{"compound": "•N≡Ga3 dangling bond with an added F, near the interface of SiO2 on polar-face Al0.25Ga0.75N", "system": "interface 2 (SiO2 on N-polar Al0.25Ga0.75N(000-1)), 1.1 Å into the Al0.25Ga0.75N", "method": "DFT-HSE06", "remark": "one site in one model; the site was built around H, so may be tight; a lower structure may be missing; the passivant doesn't stay bonded at the defect; the defect moves or rebonds away from this site; not checked against measurements", "passivation energy ΔE_pass w.r.t. molecular F2 at EF − E_VBM = Eg/2 in Al0.25Ga0.75N (< 0 if exothermic) [eV]": -1.12, "reaction energy of passivation by HF with 1/2 H2 released (negative if exothermic), EF at mid-gap of Al0.25Ga0.75N [eV]": 1.79}
{"compound": "O vacancy with added F near the interface of Hf0.5Zr0.5O2/SiO2 on Si(001)", "system": "0.1 Å into the amorphous SiO2 from interface 2, the first interface of SiO2 with Hf0.5Zr0.5O2", "method": "HISS", "remark": "one site in one model; not checked against measurements", "passivation energy relative to F2 molecules (negative if exothermic) with the Fermi level at Si midgap [eV]": -6.10, "ΔE_rxn for passivation (HF in, 1/2 H2 out, EF at Si midgap, neg. = exothermic) [eV]": -3.06}
{"compound": "a Si dangling bond (backed by three O) with added F near the interface of SiO2 on Si0.75Ge0.25(001) strained to Si", "system": "3.6 Å into the amorphous SiO2 from interface 2", "method": "DFT-HSE06", "remark": "one site in one model; the site was built around H, so may be tight; a lower structure may be missing; not checked against measurements", "passivation energy ΔE_pass w.r.t. molecular F2 at EF − E_VBM = Eg/2 in Si0.75Ge0.25 (< 0 if exothermic) [eV]": -6.17, "reaction energy of passivation by HF with 1/2 H2 released (negative if exothermic), EF at mid-gap of Si0.75Ge0.25 [eV]": -3.26}
{"compound": "V_O + 2F defect close to the Si4O5N2/Si(001) interface", "system": "1.5 Å into the a-Si4O5N2 from interface 1", "method": "DFT-HSE06", "remark": "one site in one model; not checked against measurements", "passivation energy relative to F2 molecules (negative if exothermic) with the Fermi level at Si midgap [eV]": -8.34, "passivation reaction energy (negative if exothermic) from 2 HF, releasing H2 (Fermi level at mid-gap of Si) [eV]": -2.53}
{"compound": "C_O with added F near the a-Al2O3/a-InGaZnO4 interface", "system": "1.2 Å into the a-InGaZnO4 from interface 1", "method": "HISS", "remark": "one site in one model; includes a wider rearrangement of the stack; an unsure charge correction; its depth differs with its charge; not checked against measurements", "passivation reaction energy at the midgap Fermi level of amorphous InGaZnO4, chemical potential set by F2 molecules (negative if exothermic) [eV]": -2.82, "ΔE_pass for HF → passivated defect + 1/2 H2, EF at midgap of a-InGaZnO4 (negative = exothermic) [eV]": 0.22}
{"compound": "N vacancy with added F near the Si2N2O/Si(001) interface", "system": "at a depth of 0.2 Å in the Si from interface 1", "method": "HISS", "remark": "one site in one model; the defect moves or rebonds away from this site; not checked against measurements", "passivation energy relative to F2 molecules (negative if exothermic) with the Fermi level at Si midgap [eV]": -4.54, "ΔE_rxn for passivation (HF in, 1/2 H2 out, EF at Si midgap, neg. = exothermic) [eV]": -1.50}
{"compound": "V_O–F pair near the monoclinic HfO2(001)/amorphous SiO2 heterointerface", "system": "0.2 Å inside the m-HfO2 layer, measured from interface 1", "method": "HISS", "remark": "one site in one model; the defect moves or rebonds away from this site; includes a wider rearrangement of the stack; its depth differs with its charge; not checked against measurements", "passivation reaction energy (negative if exothermic) exchanging atoms with F2 molecules (Fermi level at mid-gap of monoclinic HfO2) [eV]": -2.74, "passivation reaction energy (negative if exothermic) from HF, releasing 1/2 H2 (Fermi level at mid-gap of monoclinic HfO2) [eV]": 0.30}
{"compound": "V_O+F near the SiO2/4H-SiC polar-face interfaces", "system": "depth 0.7 Å in a-SiO2 from interface 2, on C-face 4H-SiC (000-1)", "method": "HISS", "remark": "one site in one model; its depth differs with its charge; not checked against measurements", "energy of the passivation reaction with atoms taken from or returned to F2 molecules, for a Fermi level in the middle of the 4H-SiC band gap (negative when exothermic) [eV]": -4.22, "reaction energy for defect + HF → passivated defect + 1/2 H2 (negative if exothermic), Fermi level at midgap of 4H-SiC [eV]": -1.18}